According to HSE06+D3, triclinic C8H8N18O8 (P-1, #2) (+2% biaxial strain in the (001) plane) has a theoretical bandgap energy of 2.93 eV.